DFT results

r2SCAN gives Mo4W3Nb in Pmmm, No. 47 a states at Fermi level with spin-orbit coupling of 0.44 per eV per atom. r2SCAN gives Sn5GaMn6Zr in P-6m2, No. 187 a log moment slope with log volume of 1.01 and a hydrostatic bulk modulus of 69.1 GPa. r²SCAN+rVV10 predicts that BaTe2 in I4/mcm, No. 140 has a field gradient Vzz (Ba) of -0.45 ×10²¹ V/m², a field gradient's asymmetry (Ba) of 0.00, a quadrupole coupling size (Ba) of 2.58 MHz, a highest NQR line (Ba) of 1.29 MHz, a field gradient Vzz (Te) of 77.1 ×10²¹ V/m² and a field gradient's asymmetry (Te) of 0.06. HSE06 gives Ti2ZrAg2S6 in P-31m, No. 162 a computed band gap of 0.8 eV. r2SCAN predicts that GaAsO3 in R3m, No. 160 has a distance to the next valence band of 0.94 eV. r2SCAN gives Al5PtY3 in P-62m, No. 189 a nearest neighbours (Pt–Al) of 2.71 Å, a nearest neighbours (Al–Al) of 2.77 Å and a nearest neighbours (Y–Pt) of 2.91 Å. r2SCAN predicts that La2YInC in P4/mmm has an absorption of a small sphere in water (400 to 700 nm) of 18 μm²/μm³ and an absorption of a small sphere in water (700 to 1350 nm) of 5.1 μm²/μm³. r²SCAN+U predicts that V4MnMgO12 in C2, No. 5 has a nearest neighbours (V–O) of 1.64 Å, a nearest neighbours (Mg–O) of 2.06 Å and a nearest neighbours (Mn–O) of 2.08 Å. r²SCAN+rVV10 gives ScBiTl2Te4 in P2/m, No. 10 a field gradient Vzz (Bi) of 6.74 ×10²¹ V/m², a field gradient's asymmetry (Bi) of 0.51, a quadrupole coupling size (Bi) of 68.8 MHz, a highest NQR line (Bi) of 11.2 MHz, a field gradient Vzz (Sc) of -0.34 ×10²¹ V/m² and a field gradient's asymmetry (Sc) of 0.52. HSE06 predicts that Cd4PoSe3 in Pmm2, No. 25 has a computed least direct gap of 0.61 eV, a computed band gap with spin-orbit coupling of 0.26 eV and a computed least direct gap with spin-orbit coupling of 0.26 eV. r2SCAN gives InZn3Ni2 in P6/mmm, No. 191 an absorption of a small sphere in water (400 to 700 nm) of 13 μm²/μm³ and an absorption of a small sphere in water (700 to 1350 nm) of 9.4 μm²/μm³. r2SCAN predicts that Ga3Co2Ba in Cmcm, No. 63 has a mean Bader charge (Ba) of 1.11 e, a mean Bader charge (Co) of -0.27 e and a mean Bader charge (Ga) of -0.19 e. r2SCAN predicts that Li2SnSiS4 in Cm has a mean Bader charge (Li) of 0.89 e, a mean Bader charge (Sn) of 1.09 e, a mean Bader charge (Si) of 2.70 e and a mean Bader charge (S) of -1.39 e. r2SCAN predicts that SnPd3Sr2As4 in P-4m2, No. 115 has a states at the Fermi level of 0.35 per eV per atom. r²SCAN+U gives Cu2MgMn4P6O24 in P1, No. 1 an electron mass (at 9° from [110]) of 1.8 m_e, an electron mass (at 10° from [1−10]) of 2.6 m_e and an electron mass (at 4° from the normal to the ab plane) of 34 m_e. r2SCAN predicts that Ba3ScIn4 in P4/mmm has a states at the Fermi level per eV per atom of its element (Ba 5d) of 0.48, a states at the Fermi level per eV per atom of its element (Sc 3d) of 0.80, a states at the Fermi level per eV per atom of its element (In 5s) of 0.048 and a states at the Fermi level per eV per atom of its element (In 5p) of 0.68.